Compound; System; Theory; Remark; Result
gas-phase reaction Hf(CH3O)(MeCp)2(CH3) + SiH3OH → Hf(OSiH3)(MeCp)2(CH3) + CH3OH; "second reactant: a molecular model of a lone silanol, in its smallest model; surface modeled: silica"; transition-state theory with Eckart tunneling on ωB97M-V//ωB97X-D3(BJ); "not checked against measurements; overstated, as the saddle lies below the reactants"; "log10(k∞/cm³ molecule⁻¹ s⁻¹) at 100 °C -15.2; log10(k∞/cm³ molecule⁻¹ s⁻¹) at 200 °C -15.4; log10(k∞/cm³ molecule⁻¹ s⁻¹) at 300 °C -15.5; log10(k∞/cm³ molecule⁻¹ s⁻¹) at 400 °C -15.6"
the gas-phase ligand exchange Si(CH3)3(N(CH3)2) + AlCl3 → SiCl(CH3)2(N(CH3)2) + Al(CH3)Cl2; -; transition-state theory with Eckart tunneling on PBE0-D3(BJ)//ωB97X-D3(BJ); "not checked against measurements; the pair may be trapped as a complex"; "log10(k∞/cm³ molecule⁻¹ s⁻¹) at 100 °C -23.7; log10(k∞/cm³ molecule⁻¹ s⁻¹) at 200 °C -21.9; log10(k∞/cm³ molecule⁻¹ s⁻¹) at 300 °C -20.8; log10(k∞/cm³ molecule⁻¹ s⁻¹) at 400 °C -20.0"
gas-phase silylation Rh(EtCp)(CO)2 + SiH4 → Rh(SiH3)(CO)2 + EtCpH; EtCpH: 1-ethylcyclopentadiene; transition-state theory with Eckart tunneling on PW6B95-D3(BJ)//ωB97X-D3(BJ); "not checked against measurements; part of the path wasn't followed, so the barrier may be higher"; "log10(k∞/cm³ molecule⁻¹ s⁻¹) at 100 °C -32.4; log10(k∞/cm³ molecule⁻¹ s⁻¹) at 200 °C -28.3; log10(k∞/cm³ molecule⁻¹ s⁻¹) at 300 °C -25.6; log10(k∞/cm³ molecule⁻¹ s⁻¹) at 400 °C -23.7"
gas-phase reaction HfCp2Cl2 + SiH(OSiH3)3 → HfHCp2Cl + SiCl(OSiH3)3; "second reactant: a molecular model of a hydride; surface modeled: silica"; transition-state theory with Eckart tunneling on r2SCAN-D4//ωB97X-D3(BJ); "not checked against measurements; part of the path wasn't followed, so the barrier may be higher"; "log10(k∞/cm³ molecule⁻¹ s⁻¹) at 100 °C -29.3; log10(k∞/cm³ molecule⁻¹ s⁻¹) at 200 °C -26.6; log10(k∞/cm³ molecule⁻¹ s⁻¹) at 300 °C -24.8; log10(k∞/cm³ molecule⁻¹ s⁻¹) at 400 °C -23.6"
gas-phase ligand exchange Ru(C2H5)Cp(CO)2 + BH3 → RuHCp(CO)2 + BH2CH2CH3; -; transition-state theory with Eckart tunneling on ωB97M-V//ωB97X-D3(BJ); "not checked against measurements; part of the path wasn't followed, so the barrier may be higher"; "log10(k∞/cm³ molecule⁻¹ s⁻¹) at 100 °C -24.2; log10(k∞/cm³ molecule⁻¹ s⁻¹) at 200 °C -22.0; log10(k∞/cm³ molecule⁻¹ s⁻¹) at 300 °C -20.5; log10(k∞/cm³ molecule⁻¹ s⁻¹) at 400 °C -19.4"
the gas-phase protolysis WOF4 + HI → WOF3I + HF; -; transition-state theory with Eckart tunneling on r2SCAN-D4//ωB97X-D3(BJ); the same calculation in ωB97M-V missed its lab check on rates; "log10(k∞/cm³ molecule⁻¹ s⁻¹) at 100 °C -20.4; log10(k∞/cm³ molecule⁻¹ s⁻¹) at 200 °C -18.9; log10(k∞/cm³ molecule⁻¹ s⁻¹) at 300 °C -17.8; log10(k∞/cm³ molecule⁻¹ s⁻¹) at 400 °C -17.1"
gas-phase reaction MoCl5 + Si(NH2)(OSiH3)3 → Mo(NHSi(OSiH3)3)Cl4 + HCl; "second reactant: a molecular model of an amino group on oxide; surface modeled: silicon oxynitride"; transition-state theory with Eckart tunneling on PBE0-D3(BJ)//ωB97X-D3(BJ); not checked against measurements; "log10(k∞/cm³ molecule⁻¹ s⁻¹) at 100 °C -17.5; log10(k∞/cm³ molecule⁻¹ s⁻¹) at 200 °C -17.4; log10(k∞/cm³ molecule⁻¹ s⁻¹) at 300 °C -17.4; log10(k∞/cm³ molecule⁻¹ s⁻¹) at 400 °C -17.3"
gas-phase reaction MoCl5 + HOSiH2OSiH2OH → Mo(OSiH2OSiH2OH)Cl4 + HCl; "second reactant: a molecular model of a pair of neighbouring silanols; surface modeled: silica"; transition-state theory with Eckart tunneling on ωB97M-V//ωB97X-D3(BJ); "not checked against measurements; a proton relay through the neighboring OH wasn't searched, and can be far lower"; "log10(k∞/cm³ molecule⁻¹ s⁻¹) at 100 °C -16.1; log10(k∞/cm³ molecule⁻¹ s⁻¹) at 200 °C -16.2; log10(k∞/cm³ molecule⁻¹ s⁻¹) at 300 °C -16.2; log10(k∞/cm³ molecule⁻¹ s⁻¹) at 400 °C -16.2"
the gas-phase addition CrO2Cl2 + CH3OH → CrO(CH3O)(OH)Cl2; -; transition-state theory with Eckart tunneling on r2SCAN-D4//ωB97X-D3(BJ); "not checked against measurements; may be far slower at low pressure"; "log10(k∞/cm³ molecule⁻¹ s⁻¹) at 100 °C -28.1; log10(k∞/cm³ molecule⁻¹ s⁻¹) at 200 °C -25.3; log10(k∞/cm³ molecule⁻¹ s⁻¹) at 300 °C -23.4; log10(k∞/cm³ molecule⁻¹ s⁻¹) at 400 °C -22.1"
the gas-phase ligand exchange MoO2Br2 + SiCl4 → MoO2BrCl + SiBrCl3; -; transition-state theory with Eckart tunneling on CCSD(T)//ωB97X-D3(BJ); "not checked against measurements; its basis overbinds saddles with such heavy atoms, so the barrier is probably too low"; "log10(k∞/cm³ molecule⁻¹ s⁻¹) at 100 °C -33.3; log10(k∞/cm³ molecule⁻¹ s⁻¹) at 200 °C -29.5; log10(k∞/cm³ molecule⁻¹ s⁻¹) at 300 °C -26.9; log10(k∞/cm³ molecule⁻¹ s⁻¹) at 400 °C -25.1"
the gas-phase reaction Ru(tmm)(CO)2 + Si(OH)(CH3)(OSiH3)2 → RuH(OSi(CH3)(OSiH3)2)(tmm)(CO)2; "second reactant: a molecular model of a silanol beside a methyl; surface modeled: a low-k organosilicate; tmm: trimethylenemethane"; transition-state theory with Eckart tunneling on ωB97M-V//ωB97X-D3(BJ); "not checked against measurements; in ωB97M-V at 300 °C it's limited by the product's own Gibbs energy, so only an upper bound; the pair has a much lower bound form, so the molecule may stay on the site instead; a species has a lower, rearranged form; needs a change of spin, so may be far slower; a species is a high-lying triplet, not what would really form"; "log10 of the HPL rate coefficient (cm³ molecule⁻¹ s⁻¹) on the singlet PES at 100 °C -34.5; log10 of the HPL rate coefficient (cm³ molecule⁻¹ s⁻¹) on the singlet PES at 200 °C -30.4; log10 of the HPL rate coefficient (cm³ molecule⁻¹ s⁻¹) on the singlet PES at 300 °C -27.7; log10 of the HPL rate coefficient (cm³ molecule⁻¹ s⁻¹) on the singlet PES at 400 °C -25.7"
gas-phase formation of Ti(CH₃)Cl₃ and Al(CH₃)₂Cl from TiCl₄ and Al(CH₃)₃ via ligand exchange; -; transition-state theory with Eckart tunneling on PW6B95-D3(BJ)//ωB97X-D3(BJ); "not checked against measurements; overstated, as the saddle lies below the reactants"; "log10(k∞/cm³ molecule⁻¹ s⁻¹) at 100 °C -12.2; log10(k∞/cm³ molecule⁻¹ s⁻¹) at 200 °C -12.6; log10(k∞/cm³ molecule⁻¹ s⁻¹) at 300 °C -12.9; log10(k∞/cm³ molecule⁻¹ s⁻¹) at 400 °C -13.0"